First-principles data

- trigonal MgRh2Sn2 intermetallic (space group P-3m1), (10-10) surface: DFT (r2SCAN) surface energy 1.18 J/m^2
- cubic tantalum vanadium carbide (Ta3VC4) (space group Pm-3m), point defect H_i: DFT (r2SCAN) (remark: in a cell of 16 atoms) interstitial hydrogen binding energy -1.71 eV, lattice volume expansion due to a single hydrogen interstitial 3.2 Å³
- hexagonal yttrium aluminum carbide (Y2AlC) (space group P63/mmc): DFT (r2SCAN) shear modulus of elasticity 37 GPa, Young's modulus (Y) 95 GPa
- Mg2AlGe2P5 (space group I-4): hybrid DFT (HSE06) calculated E_g (direct) 2.16 eV, calculated band-gap energy (incl. SOC) 2.15 eV